DFT results

| Formula | Space group | System | Functional | Result |
|---|---|---|---|---|
| intermetallic LaCo2Ga | Pmma | - | r²SCAN | heat of formation -0.29 eV per atom |
| ZrCoSb (zirconium cobalt antimonide) | P63mc | - | r²SCAN | V/N 18.1 A^3/atom |
| CrB-type NbB | - | - | r²SCAN | elastic shear modulus 210 GPa; Young's modulus E 502 GPa |
| alpha-Pt2Si | - | - | r²SCAN | elastic shear modulus 76 GPa; Young's modulus E 205 GPa |
| α-LiSiON | - | - | r²SCAN | heat of formation -2.04 eV per atom |
| ScTh4O4S5 | I4/mmm | - | r2SCAN+rVV10 | V/N 18.3 A^3/atom |
| In2S (indium sulfide) | P-3m1 | - | HSE06 | magnetic moment per atom 0.00 Bohr magnetons per atom |
| PaNbO5 (protactinium niobium oxide) | C2/m | - | HSE06 | theoretical min. direct gap 4.42 eV |
| K2HgZn2SnTe6 | C2/c | temperature: 300 | r2SCAN+rVV10 | lattice thermal conductivity along the c axis at 300 K (BTE, r2SCAN) 0.21 W/mK |
| Ca2InS3 | P-3m1 | - | r2SCAN+rVV10 | photon-energy span of the optically clear window above the lowest-lying plasmon mode 1.77 eV; chroma in the L*a*b* color space 5; perceptual lightness L* 57; color coordinate a* -2; color coordinate b* -5; lowest plasma energy Ep over electric-field directions 0.83 eV |
| intermetallic LaBi2 | C2/m | - | r²SCAN | elastic shear modulus 24 GPa; Young's modulus E 62 GPa |
| Hf3C2 (hafnium carbide) | P-3m1 | - | r2SCAN+D4 | heat of formation -0.89 eV per atom |
| Mg4HgCd2ZnSb16 | P1 | - | HSE06 | theoretical min. direct gap 0.83 eV |
| HgCd2SeS2 | Imm2 | - | r2SCAN+rVV10 | V/N 26.3 A^3/atom |
| WMo3As8Te8 | P3m1 | - | r2SCAN+rVV10 | heat of formation -0.14 eV per atom |
| intermetallic Y2Re2Al | Cmmm | - | the learned potential PET-MAD, at its own relaxed structure and not DFT's | V0 (MLIP-relaxed structure) 22.51 A^3/atom; formation energy ΔEf with structures relaxed and evaluated by a machine-learned interatomic potential -0.018 eV per atom; energy relative to competing phases from a machine-learning potential at its own optimized geometries 339 meV per atom |